Compound & Space group & System & Theory & Computed E_gap [eV] & observed \\
\hline
MnP-type PtSi & - & (010) face, 7.2 Å film & optB88-vdW & 0.00 & bulk PtSi (B31, Pnma): band gap = 0 eV (a metal, no gap) \\
Ge2Si & Pmn21 & - & PW91 & 0.53 & - \\
orthorhombic ordered NiGe0.5Si0.5 & Pmm2, No. 25 & (110) face, 6.9 Å film & r2SCAN meta-GGA & 0.00 & - \\
tetragonal ordered HfGe0.5Si0.5O4 & I-4, No. 82 & - & AM05 & 4.23 & - \\